DFT results

DFT-HSE06 predicts that Ge2SnSiO8 (space group Pmmm) (+2% uniaxial strain along [001]) has a calculated smallest valence-to-conduction band gap at the same k-point of 3.394 eV.
rVV10 predicts that Zr2NbMoS8 (space group Imm2) has an atomic volume of 21.1 Å^3/atom.
rev-vdW-DF2 gives ordered IrI2.5Br0.5 (space group Cm) a calculated electronic band gap of 1.08 eV.
DFT-r2SCAN predicts that Heusler TiFe2Ga (under biaxial strain of -1.5% in the (001) plane) has a ⟨vF⟩ of 2.022 10⁵ m/s, a spin polarization near EF of -89.16 %, a maximum atom-resolved spin moment of 0.765 Bohr magnetons, an elastic strain energy of 21.28 meV/atom and a half-trace of the in-plane stress tensor (compression negative) of -4.857 GPa.
r²SCAN+rVV10 gives Sn2Re2STe7 (space group P3m1) a density of 7.711 g/cc, an average nearest-neighbor distance ⟨dNN⟩ of 2.785 Å, a length of lattice vector a of 3.791 Å, a lattice parameter c of 26.56 Å and an average distance from the Sn site to its first coordination shell of 2.904 Å.
DFT-HSE06 gives Ag2CuF4 (space group Cmce) (under biaxial strain of -0.5% in the (001) plane) (remark: doubtful: the step to a band edge, which was taken from another method's bands, may not hold here) a calculated electronic band gap of 2.57 eV.
MACE-MPA-0 (machine-learned potential) gives WPtS4 (space group P-3m1) (remark: doubtful: it includes the strain energy of another functional's geometry) an E_form of -0.35 eV/atom.
DFT-PBEsol predicts that AlTa3C4 (space group C2/m) (in the ZrTa3C4 lattice) has a N(E) within ~0.2 eV of EF of 0.262 states/eV per atom.
vdW-DF gives C5H5BO4 (space group P2_1/c) ((001) biaxial strain, ε∥ = +2.4%, ε⊥ = 0) a calculated smallest valence-to-conduction band gap at the same k-point of 2.609 eV.
DFT-r2SCAN gives Sn4ZnSe2Te3 (space group R3m) an atomic volume of 30.2 Å^3/atom.
DFT-HSE06 predicts that YGeSi (space group Cmcm) has a N(E) within ~0.2 eV of EF of 0.348 states/eV per atom, an arithmetic mean of the Voigt and Reuss shear moduli of 54.43 GPa, a VRH Young's modulus of 133.7 GPa, a ν (Hill average) of 0.228, a polycrystalline longitudinal sound velocity of 5.518 km s⁻¹ and a S-wave velocity of the polycrystalline material of 3.274 km s⁻¹.
DFT-HSE06 gives Hf3Nb3N4O6 (space group Amm2) (remark: doubtful: it includes the strain energy of another functional's geometry) an E_form of -2.35 eV/atom.
BEEF-vdW gives MnFe2Si (space group Fm-3m) a c44 of 171.9 GPa, a maximum atom-resolved spin moment of 2.544 Bohr magnetons and a ν (Hill average) of 0.366.
DFT-HSE06 gives PbTe (lead telluride) (space group P6_3/mmc) (+2% strain applied along the [0001] axis) an absorption edge at α = 10 μm⁻¹ of 1.942 eV, a R at 589 nm of 53.54 %, a 589 nm refractive index of 6.207, a k (589 nm) of 1.222, a 193 nm refractive index of 0.823 and a k (193 nm) of 2.160. In the lab, unstrained PbTe (Fm-3m) shows a refractive index of 5.48 (at 18520 nm).
MACE-MPA-0 (machine-learned potential) predicts that SnCd3SSe3 (space group I4mm) has a bulk elastic modulus of 55 GPa.
DFT-PBEsol predicts that MnCu7 (space group I4/mmm) has an E_form of 0.08 eV/atom.
PET-OMat-S (machine-learned potential) predicts that Sc4CoCu2Ga (space group R-3m) (-2.4% biaxial strain in the (10-10) plane) has an elastic strain energy of 9.189 meV/atom and a half-trace of the in-plane stress tensor (compression negative) of -3.608 GPa.
rVV10 predicts that W2N3I3 (space group Pm) has an atomic volume of 24.3 Å^3/atom.
DFT-r2SCAN gives V2MoIr9 (space group P4/mmm) an atomic volume of 14.0 Å^3/atom.
DFT-r2SCAN predicts that high-temperature barium metasilicate has a longest Ba bond length in the first coordination shell of 3.039 Å.
GFN1-xTB (tight binding) gives GaB4N3P2 (space group R3m) an atomic volume of 9.6 Å^3/atom.
DFT-PBEsol predicts that Sn5Si10C (space group P3m1) has an atomic volume of 22.5 Å^3/atom.
DFT-r2SCAN predicts that Ti2PdAgGa4 (space group Amm2) has an E_form of -0.33 eV/atom.
PET-OMat-S (machine-learned potential) predicts that Au9InSn2 (space group P4/mmm) has an E_form of -0.05 eV/atom.